TiFeIn5 (space group P4/mmm, tetragonal) by DFT (r2SCAN) → average Bader charge of Ti 1.08 e, average Bader charge of Fe -0.09 e, average Bader charge of In -0.20 e
Hf6NbRh5 (space group Immm, orthorhombic) by DFT (r2SCAN) → ε″ (interband, 3 eV) 14, ε″ (interband, 5 eV) 13
Ba2Pt2GaSn3 (space group Cm, monoclinic) by DFT (r2SCAN) → n(Ba 5p) per atom summed over filled states 6.0, band center ε_5p − EF of occupied Ba states -14.00 eV, n(Pt 5d) per atom summed over filled states 9.1, band center ε_5d − EF of occupied Pt states -3.50 eV, n(Ga 4s) per atom summed over filled states 1.4, band center ε_4s − EF of occupied Ga states -6.14 eV
BaCuScTe3 (space group P21/m, monoclinic) by DFT (r2SCAN) → r²SCAN bandgap excluding SOC 0.35 eV
C40H28MnN2O6 (space group P-1) by r2SCAN+rVV10 → n(C 2p) per atom summed over filled states 2.6, VBM-referenced center of mass of the occupied C 2p partial DOS -6.27 eV, n(O 2p) per atom summed over filled states 4.4, VBM-referenced center of mass of the occupied O 2p partial DOS -5.52 eV
NiMnTaO6 (space group P42nm, tetragonal) by r2SCAN+U → average Bader charge of Ni 1.52 e, average Bader charge of Mn 2.06 e, average Bader charge of Ta 3.04 e, average Bader charge of O -1.10 e
Sc5Co2Ni (space group I4/mcm) by DFT (r2SCAN) → average Bader volume of Sc 13.0 Å3, average Bader volume of Co 23.6 Å3, average Bader volume of Ni 33.4 Å3
La2Zn15In2 (space group R-3m, rhombohedral) by DFT (r2SCAN) → enthalpy of formation -0.3 eV atom⁻¹
K3SnGe2Br9 (space group P-3m1, trigonal) by DFT (r2SCAN) → r²SCAN bandgap excluding SOC 0.47 eV
CrRu6Ga5 (space group Immm, orthorhombic) by DFT (r2SCAN) → volume 13 Å³ per atom
Li2Nb4O11 (space group C2/m, monoclinic) by r2SCAN+rVV10 → n(Nb 4d) per atom summed over filled states 2.6, VBM-referenced center of mass of the occupied Nb 4d partial DOS -3.27 eV, n(O 2p) per atom summed over filled states 4.8, VBM-referenced center of mass of the occupied O 2p partial DOS -2.09 eV
FeV3O8 (space group C2) by r2SCAN+U → average Bader volume of Fe 10.2 Å3, average Bader volume of V 8.4 Å3, average Bader volume of O 19.3 Å3
LiInTeS4 (space group Imma) by DFT (r2SCAN) → mh* along c 0.45 m_0, mh* along a 1.8 m_0, hole mass along the b-axis 2.6 m_0
La2TiN3H (space group Immm) by r2SCAN shifted to the HSE06 gap → long-wavelength limit of the optical refractive index n∞ 3.23, ion-clamped dielectric constant 10.4, refractive index at 589 nm 3.72, static electronic birefringence 0.609, birefringence at 589 nm 1.278, direct absorption edge (α = 1 μm⁻¹) 0.88 eV
Sc2RhGa3 (space group P63/mmc) by DFT (r2SCAN) → ε″ (interband, 3 eV) 13, ε″ (interband, 5 eV) 10
magnesium trifluoromethanesulfonate (space group R-3, rhombohedral) by DFT (r2SCAN) → r²SCAN bandgap excluding SOC 7.77 eV
RbGd(SeO4)2 (space group C2/m, monoclinic) by DFT (r2SCAN) → average Bader volume of Rb 28.0 Å3, average Bader volume of Gd 15.0 Å3, average Bader volume of Se 8.6 Å3, average Bader volume of O 18.7 Å3
Rb2Bi(ClO4)5 (space group P-1, triclinic) by DFT (r2SCAN) → n(Rb 4p) per atom summed over filled states 6.0, VBM-referenced center of mass of the occupied Rb 4p partial DOS -7.73 eV, n(Bi 6s) per atom summed over filled states 1.9, VBM-referenced center of mass of the occupied Bi 6s partial DOS -8.21 eV, n(Bi 6p) per atom summed over filled states 1.2, VBM-referenced center of mass of the occupied Bi 6p partial DOS -5.12 eV
NaIn5Br6 (space group C2/m, monoclinic) by r2SCAN+rVV10 → electron DOS mass mde 0.58 m_0, conduction band effective density of states Nc at 300 K 1.1e+19 per cm³, energy difference between the first and second conduction bands 0.86 eV, valence-band hole effective mass 0.40 m_0, hole DOS mass mdh 0.68 m_0, hole effective density of states (Nv) at 300 K 1.4e+19 per cm³
LiIn2PaTe4 (space group P2/m, monoclinic) by r2SCAN+rVV10 → ε″ (interband, 0.5 eV) 0.61, ε″ (interband, 0.75 eV) 1.8, ε″ (interband, 1 eV) 2.6, ε″ (interband, 1.25 eV) 6.5, ε″ (interband, 1.5 eV) 7.4, ε″ (interband, 2 eV) 11
GePN3 (space group P21, monoclinic) by DFT (r2SCAN) → bulk modulus K 121 GPa
Y5CuPb3 (space group P63/mcm) by DFT (r2SCAN) → average Bader volume of Y 18.2 Å3, average Bader volume of Cu 24.7 Å3, average Bader volume of Pb 42.6 Å3
KY2AgS4 (space group Cmcm) by DFT (r2SCAN) → electron effective mass me* along the a direction 0.37 m_0, electron mass parallel to the b-axis 1.2 m_0, electron effective mass me* along the c direction 13 m_0
BaPuTi2O6 (space group Pmmm, orthorhombic) by r2SCAN+U → electronic density of states N(EF) with SO coupling 0.31 per eV per atom
YMgCu2Ga2 (space group P-3m1, trigonal) by DFT (r2SCAN) → Y 4d contribution to N(EF) in states per eV per Y atom 1.04, Cu 3d contribution to N(EF) in states per eV per Cu atom 0.13, Ga 4s contribution to N(EF) in states per eV per Ga atom 0.026, Ga 4p contribution to N(EF) in states per eV per Ga atom 0.57
Ca3Au2As (space group P-3m1) by DFT (r2SCAN) → Ca 3d contribution to N(EF) in states per eV per Ca atom 0.40, Au 5d contribution to N(EF) in states per eV per Au atom 0.028, As 4s contribution to N(EF) in states per eV per As atom 0.039, As 4p contribution to N(EF) in states per eV per As atom 0.13
Y2ZnPtO6 (space group P21/c, monoclinic) by DFT (r2SCAN) → elastic constant C46 -3.4 GPa
ZnVF6 (space group P-1, triclinic) by r2SCAN+U → VBM offset between the two spin channels 1.90 eV, fully spin-polarised energy range at the bottom of the conduction band 0.74 eV
Sc3SiC (space group Cmcm, orthorhombic) by DFT (r2SCAN) → CIELAB lightness L* 72, color coordinate a* 5, CIE b* 0.00, chroma in the CIE L*a*b* colour space 5
Zr3Ni4Bi2Sb2 (space group I-42m, tetragonal) by hybrid DFT (HSE06) → calculated E_gap 0.6 eV
AcCdSi (space group Imma) by DFT (r2SCAN) → real dielectric function ε1(633 nm) 3.3, ε″(633 nm) 20
HoMoB4 (space group Pbam, orthorhombic) by DFT (r2SCAN) → NN B–B separation 1.76 Å, nearest-neighbour Mo–B distance 2.36 Å, nearest-neighbour Ho–B distance 2.66 Å